Compound  Symmetry  System  Functional  Remark  net spin moment [Bohr magnetons per atom]
CoNi3H4  Pm-3m  -  DFT-PBEsol  -  0.1
FeMoSi2  P2_1  (0 0 1) facet, 4.7 Å thick film  DFT-PBEsol  -  0.6
MgCuClBr3  Cm  atomically thin sheet, 1 ML  DFT (LDA)  -  0.0
BaSrZrMnO6  Pmmm  -  hybrid DFT (HSE06)  not the ground state  0.3
rutile VO2  -  (0 0 1) facet, 4.3 Å thick film  vdW-DF2  -  0.1
beta-CsCrCl3  -  (1 0 0) facet, 18.6 Å thick film  DFT-PBEsol  not the ground state  0.8
Eu3LuHg2Cd2  P-4m2  -  DFT-PBE  -  2.6
FeSbO4  -  (110) thin film, thickness ≈ 7 Å, indices referred to the ordered cell, Se substituted for the outermost O  DFT-PBE  doubtful  0.6